First-principles data

Compound  System  Theory  Remark  Result
the gas-phase dissociative ionization e⁻ + OsMe4 → OsMe3 + CH3⁺ + 2 e⁻  -  B2GP-PLYP-D3(BJ)//ωB97X-D3(BJ)  not checked against measurements  thermochemical threshold E_th(0 K) 12.77 eV
Sb_3 on clean monoclinic HfO2(-111)  lowest-energy geometry found, no chemical reaction with the support  rev-vdW-DF2  the same calculation in r2SCAN+rVV10 missed its lab check  energy gain per atom on clustering of isolated adatoms (positive if clustering is favorable) 1.25 eV; detachment energy of one atom to an isolated adatom 1.75 eV; average energy per atom needed to remove all atoms of the cluster from the surface to vacuum as free atoms 2.50 eV
bare Co(0001) slab  surface Co atom (bonded to 9 Co, and to 2 C of the adsorbate; 0.1 Å above the adsorbate-free surface's top heavy atom; one of 2 alike) beside reacted thiophene (rearranged), coverage = 1.19/nm2  RPBE ΔSCF on r²SCAN+rVV10 geometries  its lab check passed, but had no case like this; its calibration, in a metal, may not carry over; other products may be lower; about the mean of a spin-split line  Co 2p3/2 core-level binding energy relative to E_F (calibrated against one experimental peak) 778.27 eV
the reaction CHCCHCHCO* → CCHCHCO* + CH* on Mo(110)  -  harmonic transition-state theory on RPBE//rev-vdW-DF2  -  log₁₀ of the forward rate constant k_f (s⁻¹) at 200 °C 5.1; log₁₀ of the forward rate constant k_f (s⁻¹) at 300 °C 6.6; log₁₀ of the forward rate constant k_f (s⁻¹) at 400 °C 7.6; log10 of the site-normalized backward rate constant in s⁻¹ at unit coverages, 300 °C 4.0